First-principles data

formula & symmetry & system & functional & result \\
\hline
GaSb & #216 & constant hydrostatic P = 4 GPa, tension ∥ [100], other σ$_{ij}$ relaxed, σ and ε referenced to the state under P alone & RPBE & true tensile stress (at 1% tensile strain) 0.57 GPa; true tensile stress (at 2.5% tensile strain) 1.48 GPa; true tensile stress (at 5% tensile strain) 3.02 GPa; true tensile stress (at 7.5% tensile strain) 4.63 GPa; true tensile stress (at 10% tensile strain) 6.20 GPa; true tensile stress (at 12.5% tensile strain) 7.66 GPa \\
PtAl2 & Fm-3m & fluorite-type structure, in tension along [211], other stresses relaxed & PBEsol & true tensile stress (at 1% tensile strain) 1.17 GPa; true tensile stress (at 2.5% tensile strain) 2.87 GPa; true tensile stress (at 5% tensile strain) 5.63 GPa; true tensile stress (at 6.2% tensile strain) 6.54 GPa \\